Simulation summary

compound  case  theory  remark  result
the reaction N2H4* → NH2NH* + H* on Ir(111) precovered with 2.9 CH2CHCH2 per nm²  1.03 nm² cell  optB88-vdW//rev-vdW-DF2  the same calculation in rev-vdW-DF2 missed its lab check on clean surfaces' barriers  forward activation barrier from the adsorbed reactant 0.75 eV; TS energy shift, covered minus clean surface, gas-referenced 0.61 eV
O elimination from adsorbed MoO2(acac)2, giving MoO(acac)2* and O*, on Mo(110) at an B precoverage of 24.0 nm⁻²  1.75 nm² cell, acac: acetylacetonate  r2SCAN+rVV10//rev-vdW-DF2  the same calculation in rev-vdW-DF2 missed its lab check on clean surfaces' barriers; a ligand has nearly left the adsorbed molecule; the barrier may be too high, as the path starts above the reactants' lowest state; the search may have missed a lower arrangement of the layer  forward activation barrier from the adsorbed reactant 1.51 eV
reaction RhCp(CO)2* → RhCp(CO)* + CO* on Rh(111) precovered with 5.7 CO per nm²  in-plane cell area 1.57 nm²  optB88-vdW//rev-vdW-DF2  the same calculation in rev-vdW-DF2 missed its lab check on clean surfaces' barriers  forward activation barrier from the adsorbed reactant 0.02 eV; apparent activation barrier, referenced to the gas-phase reactant -3.45 eV
reaction Ru(cymene)(chd)* → Ru(cyclo[C(CH(CH2)(CH3))CHCHC(CH3)CHCH])(chd)* + H* on Ru(10-15)  chd: 1,3-cyclohexadiene, cymene: p-cymene  optB88-vdW//rev-vdW-DF2  the same calculation in rev-vdW-DF2 missed its lab check; an adsorbate's ring lies on the surface, and has nearly left its metal  forward activation barrier from the adsorbed reactant 0.80 eV